{"formula": "Cu4SnGeS6", "sg": "Cm", "xc": "HSE", "ΔH_mix relative to Cu2GeS3 (Imm2) and Cu2SnS3 (Imm2) [meV/atom]": 1.858}